| crystal | system | functional | remark | log10 of the reaction probability per collision from the gas (300 °C, if the layer doesn't block it) |
|---|---|---|---|---|
| reaction RuCp2* → Ru(Cp)* + (Cp)* on Ru(10-15) precovered with 8.9 O per nm² | periodic surface cell of 1.69 square nanometres | harmonic transition-state theory on optB88-vdW//rev-vdW-DF2 | the same calculation in rev-vdW-DF2 missed its lab check on clean surfaces' barriers; the layer has a lower arrangement that the search missed; the layer rearranges into a higher form than its reference, and a lower one may exist; the search may have missed a lower arrangement of the layer; may be too fast, as any rise to the separated fragments isn't counted | 0.0 |
| the reaction HCOOH* → COOH* + H* on Mo(110) precovered with 1.7 (CH3)3CN per nm² | 1.75 nm² cell | harmonic transition-state theory on RPBE//rev-vdW-DF2 | any barrier to entering the layer is left out | -0.1 |
| the reaction Ir(EtCp)(CO)2* → Ir(cyclo[C(CHCH3)CHCHCHCH])(CO)2* + H* on Ir(111) precovered with 7.4 O per nm² | 1.61 nm² cell | harmonic transition-state theory on RPBE//rev-vdW-DF2 | may be too fast, as any rise to the separated fragments isn't counted | -23.1 |
| the reaction N2H4* → NH2NH* + H* on Rh(111) precovered with 2.5 Me-amd per nm² | 1.57 nm² cell, Me-amd: N,N'-dimethylacetamidinate | harmonic transition-state theory on r2SCAN+rVV10//rev-vdW-DF2 | the same calculation in rev-vdW-DF2 missed its lab check on clean surfaces' barriers; any barrier to entering the layer is left out; the slab's lower magnetic state isn't used | 0.0 |